{"formula": "free-standing (011) slab of polar orthorhombic (Pca21) HfO2 with 8 cation layers", "case": "top and bottom surfaces each with 4 adsorbed H2O per 37 Å² cell, polar direction c", "xc": "r2SCAN on r2SCAN+rVV10 geometries", "remark": "not checked against measurements; some molecules are loosely bound and turn easily; sensitive to the arrangement of H", "E_vac(P+ face) − E_vac(P− face) [eV]": -1.32}
{"formula": "free-standing (101) slab of polar orthorhombic (Pca21) Hf0.5Zr0.5O2 with 8 cation layers", "case": "polar axis: c, cation order: alternating Hf/Zr planes, biaxial strain: +1.5%, adsorbates: none", "xc": "PBEsol on r2SCAN+rVV10 geometries", "remark": "not checked against measurements; it may have no barrier to the lower form; only metastable", "E_vac(P+ face) − E_vac(P− face) [eV]": -1.51}
{"formula": "free-standing (111) slab of polar orthorhombic (Pca21) ZrO2 with 2 cation layers", "case": "top and bottom surfaces each with 4 adsorbed H2O per 46 Å² cell, polar direction c", "xc": "r2SCAN on r2SCAN+rVV10 geometries", "remark": "not checked against measurements; some molecules are loosely bound and turn easily; sensitive to the arrangement of H", "E_vac(P+ face) − E_vac(P− face) [eV]": -0.30}
{"formula": "(0001)-cut slab of B4 (wurtzite, P63mc) GaN with 4 cationic layers and vacuum on both sides", "case": "2 by 2 cell, the positive face taking up 3 F⁻ and the negative face the same number of H⁺ for every 35 Å²", "xc": "r2SCAN on r2SCAN+rVV10 geometries", "remark": "not checked against measurements; sensitive to the arrangement of H", "E_vac(P+ face) − E_vac(P− face) [eV]": 3.22}
{"formula": "a free-standing (0001) film of 7 cation layers cut from wurtzite (P63mc) ZnO", "case": "bare", "xc": "LDA on r2SCAN+rVV10 geometries", "remark": "not checked against measurements; unsure, as the film's gap is nearly or fully closed in r2SCAN+rVV10", "E_vac(P+ face) − E_vac(P− face) [eV]": -3.82}